DFT results

[DFT-LDA] Sc4SiSe3 (space group I4/mmm, tetragonal) (remark: doubtful: it includes the strain energy of another functional's geometry): energy of formation = -1.56 eV/atom